When the elementary step MoF4* + * → MoF3* + F* on tetragonal MoSi2(112) with Si termination is calculated with RPBE//rev-vdW-DF2 (remark: this method puts whole depositions too far uphill), the reaction energy (each species adsorbed separately) is -1.03 eV.

When the reaction [C6H6N]* + Ru(cymene)(chd) → [C6H6N]Ru(cymene)* + chd (Ru(cymene)(chd) = (1,3-cyclohexadiene)(p-cymene)ruthenium) at a full inhibitor layer of aniline (bound by aniline → C6H6N* + ½ H2; 1.9 per nm²) on bare Ru(0001) surface (1.57 nm² cell) is calculated with r2SCAN+rVV10 (remark: not checked against measurements; a spectator ligand has slipped on or left its metal), the reaction energy (from the separated reactants to the separated products) is 0.02 eV.

We ran rev-vdW-DF2 on the reaction H2* → 2 H* on Ir(111) precovered with 6.8 I per nm² (1.03 nm² cell) (remark: not checked against measurements; an adsorbed state may be short-lived) and found that its reaction energy (each species adsorbed separately) is 0.02 eV.

When HF* → F* + H* on Mo(321) is calculated with r2SCAN+rVV10//rev-vdW-DF2 (remark: not checked against measurements), the reaction energy (each species adsorbed separately) is -2.36 eV.

When the reaction Co(Cp)* → Co(cyclo[CCHCHCHCH])* + H* on Co/Si-terminated CoSi(100) is calculated with RPBE//rev-vdW-DF2 (remark: this method puts whole depositions too far uphill), the reaction energy (each species adsorbed separately) is 0.76 eV.

When acac* → CH3C(O)CHC(CH2)O* + H* on the Rh(111) surface (acac: acetylacetonate) is calculated with optB88-vdW//rev-vdW-DF2 (remark: not checked against measurements), the reaction energy (each species adsorbed separately) is -0.25 eV.

We ran r2SCAN+rVV10//rev-vdW-DF2 on the reaction MoHCp2* → MoCp2* + H* on Si-terminated Mo3Si(110) (remark: this method puts whole depositions too far uphill) and found that its reaction energy (each species adsorbed separately) is 0.08 eV.

When the reaction Ru(EtCp)2 → C14H17Ru* + H* (by C-H scission, on the surface's metal atoms; Ru(EtCp)2 = bis(ethylcyclopentadienyl)ruthenium) at a full inhibitor layer of bis(dimethylamino)dimethylsilane (bound by SiMe2(NMe2)2 → SiC4H12N* + C2H6N*; 1.1 per nm²) on bare TiN(100) (1.78 nm² cell) is calculated with optB88-vdW//r2SCAN+rVV10 (remark: not checked against measurements; other bonds change too), the reaction energy (from the separated reactants to the adsorbed products) is 0.44 eV.